Calculated properties

1. amorphous SiO2 with 4.1 Si-CH3 per nm², surface O atom (bonded to 2 Si, and to Zr of the adsorbate; 1.5 Å below the adsorbate-free surface's top heavy atom; one of 2 alike) beside intact adsorbed ZrCl4, coverage 0.69 per nm²: r²SCAN ΔSCF on r²SCAN+rVV10 geometries (remark: its lab check passed, but had no case like this; one small patch, and a learned potential made the glass; at best metastable, as a reacted form is lower) O 1s core-level binding energy (CLBE, from the surface's pre-adsorption vacuum level, aligned to one measured peak) 537.77 eV, O 1s CLS relative to the substrate component 0.43 eV, O 1s BE shift from the substrate line (initial-state part only) 0.58 eV, final-state (screening) contribution to the O 1s binding energy shift from the substrate line -0.15 eV